First-principles data

We ran HSE06 on r²SCAN geometries on an O atom (of a hydroxyl; neighbours Ga at 1.99 Å (which has 5 O), Ga at 2.18 Å (6 O), In at 2.25 Å (6 O); H at 0.967 Å; 0.97 Å from the defect) at interstitial H (charge -1; as a hydroxyl; nearest metals Ga at 2.4 Å, Ga at 2.7 Å, In at 2.7 Å, Ga at 2.8 Å and In at 3.2 Å) in amorphous In-Ga-O with In:Ga = 1:5 (remark: such values missed their lab check; a learned potential made the glass; it may ionize in a larger cell; metals trap two of the electrons, and in HSE06 such forms are almost never as stable as charge +1) and found that its nuclear quadrupole coupling constant C_Q of ¹⁷O is -6.67 MHz and its electric-field-gradient (EFG) asymmetry η is 0.46.

When an O atom (bonded to 1 In and 2 Ga at 1.86 to 2.05 Å) in amorphous In-Ga oxide (In:Ga = 1:1) (defect-free, quenched sample 5) is calculated with HSE06 on r²SCAN geometries (remark: such values missed their lab check; a learned potential made the glass), the nuclear quadrupole coupling constant C_Q of ¹⁷O is 4.28 MHz.

We ran LAK on r²SCAN geometries on an O atom (bonded to 2 In and 1 Ga; 3.26 Å from the defect) at an O vacancy holding one H (charge +1; as H on metal; the missing O was bonded to 1 In and 2 Ga; nearest metals Ga at 1.9 Å, In at 2.3 Å, Ga at 2.5 Å, Ga at 2.8 Å and Ga at 3.5 Å) in amorphous In-Ga oxide (In:Ga = 1:2) (remark: such values missed their lab check; a learned potential made the glass; the sign means little, as η is near 1) and found that its nuclear quadrupole coupling constant C_Q of ¹⁷O is 3.70 MHz.

We ran HSE06 on r²SCAN geometries on an O atom (bonded to 4 Zn; 2.37 Å from the defect) at interstitial H (charge +1; as a hydroxyl; nearest metals Zn at 2.3 Å, Zn at 2.3 Å, Zn at 2.5 Å, Zn at 2.6 Å and Zn at 2.6 Å) in amorphous Ga-Zn-O with Ga:Zn = 1:5 (remark: such values missed their lab check; a learned potential made the glass) and found that its nuclear quadrupole coupling constant C_Q of ¹⁷O is 2.94 MHz.

When an O atom (bonded to 2 In, 1 Ga and 1 Zn; 2.70 Å from the defect) at an O vacancy with one H 3.4 Å away (charge -1; as H on metal; the missing O was bonded to 2 Ga and 2 Zn; the metals nearest to the vacant site are Zn at 1.3 Å, Zn at 1.6 Å, Ga at 2.3 Å, In at 2.8 Å and Ga at 3.2 Å) in a-InGaZnO4 cooled at a rate of 3 × 10¹² K/s is calculated with r2SCAN meta-GGA (remark: such values missed their lab check; a learned potential made the glass; it may ionize in a larger cell; metals trap two of the electrons, and in HSE06 such forms are almost never as stable as charge +1), the nuclear quadrupole coupling constant C_Q of ¹⁷O is 3.71 MHz and the electric-field-gradient (EFG) asymmetry η is 0.05.

We ran LAK on r²SCAN geometries on an O atom (neighbours Ga at 1.86 Å (which has 4 O), In at 2.14 Å (5 O), In at 2.17 Å (5 O); 2.06 Å from the defect) at an O vacancy (charge +2; the missing O was bonded to 3 In; nearest metals In at 2.0 Å, In at 2.3 Å, In at 2.4 Å, Ga at 3.1 Å and Ga at 3.4 Å) in amorphous In-Ga-Zn oxide (In:Ga:Zn = 3:2:1) (remark: such values missed their lab check; a learned potential made the glass; the sign means little, as η is near 1) and found that its nuclear quadrupole coupling constant C_Q of ¹⁷O is -3.58 MHz and its electric-field-gradient (EFG) asymmetry η is 0.88.

When an O atom (bonded to 1 In, 2 Ga and 1 Zn at 1.98 to 2.45 Å) in amorphous InGaZnO_x (In/Ga/Zn molar ratio 2/3/1) (non-defective cell, melt-quench realization 6) is calculated with HSE06 on r²SCAN geometries (remark: such values missed their lab check; a learned potential made the glass), the nuclear quadrupole coupling constant C_Q of ¹⁷O is -1.59 MHz.

We ran HSE06 on r²SCAN geometries on an O atom (bonded to 1 Ga and 3 Zn at 1.93 to 2.16 Å) in amorphous Ga-Zn-O with Ga:Zn = 1:1 (non-defective cell, melt-quench realization 8) (remark: such values missed their lab check; a learned potential made the glass) and found that its nuclear quadrupole coupling constant C_Q of ¹⁷O is 4.55 MHz.

When an O atom (bonded to 4 In; 3.01 Å from the defect) at interstitial H (charge -1; as a hydroxyl; nearest metals Ga at 2.4 Å, In at 2.5 Å, In at 2.7 Å, In at 2.7 Å and In at 2.8 Å) in amorphous In-Ga-O with In:Ga = 2:1 is calculated with r2SCAN meta-GGA (remark: such values missed their lab check; a learned potential made the glass; metals trap two of the electrons, and in HSE06 such forms are almost never as stable as charge +1), the nuclear quadrupole coupling constant C_Q of ¹⁷O is -1.97 MHz and the electric-field-gradient (EFG) asymmetry η is 0.60.

When an O atom (bonded to 1 Ga and 3 Zn; 3.44 Å from the defect) at an O vacancy holding two H (charge +2; as one H on metal and a hydroxyl; the missing O was bonded to 2 Ga and 1 Zn; nearest metals Zn at 1.7 Å, Ga at 1.8 Å, Ga at 3.1 Å, Ga at 3.3 Å and Ga at 3.3 Å) in amorphous Ga-Zn oxide (Ga:Zn = 2:1) is calculated with LAK on r²SCAN geometries (remark: such values missed their lab check; a learned potential made the glass; includes a lasting rearrangement of the glass; the sign means little, as η is near 1), the nuclear quadrupole coupling constant C_Q of ¹⁷O is 1.59 MHz.

When an O atom (bonded to 1 Ga and 3 Zn; 3.77 Å from the defect) at an O vacancy holding one H (charge -1; as H on metal; the missing O was bonded to 1 Ga and 3 Zn; nearest metals Ga at 1.7 Å, Zn at 1.9 Å, Zn at 2.1 Å, Zn at 2.3 Å and Ga at 3.5 Å) in amorphous Ga-Zn-O with Ga:Zn = 1:2 is calculated with r2SCAN meta-GGA (remark: such values missed their lab check; a learned potential made the glass; metals trap two of the electrons, and in HSE06 such forms are almost never as stable as charge +1), the nuclear quadrupole coupling constant C_Q of ¹⁷O is 2.50 MHz and the electric-field-gradient (EFG) asymmetry η is 0.68.

When an O atom (bonded to 3 Ga; 3.34 Å from the defect) at interstitial H (charge +1; as a hydroxyl; nearest metals Ga at 2.4 Å, Zn at 2.5 Å, Zn at 2.5 Å, Ga at 2.6 Å and Ga at 2.8 Å) in amorphous Ga-Zn-O with Ga:Zn = 5:1 is calculated with HSE06 on r²SCAN geometries (remark: such values missed their lab check; a learned potential made the glass), the nuclear quadrupole coupling constant C_Q of ¹⁷O is 3.52 MHz.

We ran r2SCAN meta-GGA on an O atom (bonded to 2 In and 2 Zn; 2.60 Å from the defect) at two interstitial H from a split H2 (charge 0; as one H on metal and a hydroxyl; the metals nearest to either H are Zn at 1.8 Å, In at 2.0 Å, Zn at 2.5 Å, In at 2.6 Å and In at 2.6 Å) in amorphous In-Zn-O with In:Zn = 2:1 (remark: such values missed their lab check; a learned potential made the glass) and found that its nuclear quadrupole coupling constant C_Q of ¹⁷O is -1.98 MHz and its electric-field-gradient (EFG) asymmetry η is 0.65.

We ran r2SCAN meta-GGA on an O atom (bonded to 2 In and 2 Zn; 2.70 Å from the defect) at an O vacancy holding two H (charge 0; as two H on metals; the missing O was bonded to 4 In; nearest metals In at 2.2 Å, In at 2.3 Å, In at 2.4 Å, In at 2.8 Å and Zn at 3.0 Å) in amorphous In-Ga-Zn oxide (In:Ga:Zn = 2:1:3) (remark: such values missed their lab check; a learned potential made the glass; the sign means little, as η is near 1) and found that its nuclear quadrupole coupling constant C_Q of ¹⁷O is -3.37 MHz and its electric-field-gradient (EFG) asymmetry η is 0.97.

When an O atom (bonded to 3 In; 3.91 Å from the defect) at interstitial H (charge -1; as a hydroxyl; nearest metals In at 2.6 Å, In at 2.7 Å, In at 2.8 Å, In at 3.5 Å and In at 3.6 Å) in amorphous In2O3 is calculated with r2SCAN meta-GGA (remark: such values missed their lab check; a learned potential made the glass; the structure isn't a minimum in HSE06; it may ionize in a larger cell; metals trap two of the electrons, and in HSE06 such forms are almost never as stable as charge +1; includes a lasting rearrangement of the glass), the nuclear quadrupole coupling constant C_Q of ¹⁷O is 5.69 MHz and the electric-field-gradient (EFG) asymmetry η is 0.23.

We ran HSE06 on r²SCAN geometries on an O atom (bonded to 2 In and 1 Zn; to 2 In and 2 Zn without the defect; 2.70 Å from the defect) at an O vacancy holding two H (charge 0; as two H on metals; the missing O was bonded to 2 In and 1 Zn; nearest metals Zn at 1.8 Å, In at 1.9 Å, In at 2.4 Å, In at 3.1 Å and Zn at 3.6 Å) in amorphous In-Zn oxide (In:Zn = 1:2) (remark: such values missed their lab check; a learned potential made the glass) and found that its nuclear quadrupole coupling constant C_Q of ¹⁷O is 4.81 MHz.

When an O atom (of a hydroxyl; neighbours Zn at 2.03 Å (which has 5 O), Zn at 2.20 Å (4 O), In at 2.28 Å (5 O); H at 0.968 Å; 0.97 Å from the defect) at interstitial H (charge +1; as a hydroxyl; nearest metals Zn at 2.5 Å, Zn at 2.6 Å, In at 2.8 Å, In at 2.8 Å and In at 3.2 Å) in amorphous InGaZnO_x (In/Ga/Zn molar ratio 2/1/2) is calculated with r2SCAN meta-GGA (remark: such values missed their lab check; a learned potential made the glass; includes a lasting rearrangement of the glass), the nuclear quadrupole coupling constant C_Q of ¹⁷O is -5.92 MHz and the electric-field-gradient (EFG) asymmetry η is 0.51.

We ran LAK on r²SCAN geometries on an O atom (bonded to 3 Ga; 2.23 Å from the defect) at interstitial H (charge -1; as H on metal; nearest metals Ga at 1.7 Å, Ga at 1.8 Å, Ga at 2.6 Å, Ga at 2.9 Å and Ga at 3.2 Å) in amorphous Ga2O3 (remark: such values missed their lab check; a learned potential made the glass; usually not the lowest form at this charge) and found that its nuclear quadrupole coupling constant C_Q of ¹⁷O is 4.74 MHz.

We ran HSE06 on r²SCAN geometries on an O atom (bonded to 1 In, 2 Ga and 1 Zn; 2.67 Å from the defect) at an O vacancy holding one H (charge -1; as H on metal; the missing O was bonded to 1 In and 2 Ga; nearest metals Ga at 1.7 Å, Ga at 2.1 Å, Ga at 2.5 Å, In at 3.2 Å and In at 3.4 Å) in amorphous InGaZnO_x (In/Ga/Zn molar ratio 1/2/1) (remark: such values missed their lab check; a learned potential made the glass; metals trap two of the electrons, and in HSE06 such forms are almost never as stable as charge +1; includes a lasting rearrangement of the glass) and found that its nuclear quadrupole coupling constant C_Q of ¹⁷O is 1.76 MHz.

We ran r2SCAN meta-GGA on an O atom (bonded to 1 Ga and 3 Zn; 3.22 Å from the defect) at an O vacancy with one H 2.9 Å away (charge -1; as H on metal; the missing O was bonded to 1 Ga and 3 Zn; the metals nearest to the vacant site are Zn at 1.7 Å, Ga at 1.7 Å, Zn at 1.7 Å, Zn at 2.6 Å and Zn at 2.9 Å) in amorphous In-Ga-Zn oxide (In:Ga:Zn = 1:3:6) (remark: such values missed their lab check; a learned potential made the glass; metals trap two of the electrons, and in HSE06 such forms are almost never as stable as charge +1) and found that its nuclear quadrupole coupling constant C_Q of ¹⁷O is 2.26 MHz and its electric-field-gradient (EFG) asymmetry η is 0.38.

We ran LAK on r²SCAN geometries on an O atom (bonded to 1 In and 2 Ga; to 2 In and 2 Ga without the defect; 2.36 Å from the defect) at interstitial H (charge -1; as a hydroxyl; nearest metals Ga at 2.5 Å, Zn at 2.7 Å, In at 2.7 Å, Ga at 3.0 Å and In at 3.0 Å) in amorphous In-Ga-Zn oxide (In:Ga:Zn = 1:4:1) (remark: such values missed their lab check; a learned potential made the glass; it may ionize in a larger cell; metals trap two of the electrons, and in HSE06 such forms are almost never as stable as charge +1; includes a lasting rearrangement of the glass) and found that its nuclear quadrupole coupling constant C_Q of ¹⁷O is 4.58 MHz.